Calculated properties

We ran LDA on Tl₂SCl₆ (space group Fm-3m) and found that its formation energy per atom is -0.77 eV per atom.

We ran EAM (force field) on the Co-Al compound CoAl₃ (space group P4/mmm) and found that its cell volume per atom is 15.2 Å^3/atom.

When the Zr-Nb-Sn compound ZrNbSn (space group I4/mmm) (+3% biaxial strain in the (110) plane) is calculated with HSE06 (remark: without LO-TO splitting), the maximum zone-center phonon frequency (no LO-TO splitting) is 232 cm^-1.

When ScNaSSe (space group R3m) is calculated with PBEsol (remark: without LO-TO splitting), the maximum zone-center phonon frequency (no LO-TO splitting) is 328 cm^-1.

We ran r2SCAN on MgZn2PBr3 (space group Pm) and found that its average Mg-site bond length (4 nearest neighbors) is 2.540 Å.

We ran vdW-DF2 on the lanthanum gold silicide LaAuSi (space group P6₃mc) and found that its DOS near EF (about ±0.2 eV) is 0.457 states/eV per atom.

When ordered SnS₀.₅Se₀.₅ (space group Cm) is calculated with r2SCAN (remark: doubtful: the cell's symmetry or starting geometry may have kept it from a lower structure), the cell volume per atom is 26.3 Å^3/atom.

When the magnesium lutetium hafnium oxide MgLu₂HfO₆ (space group R-3) is calculated with r2SCAN (remark: without LO-TO splitting), the maximum zone-center phonon frequency (no LO-TO splitting) is 681 cm^-1.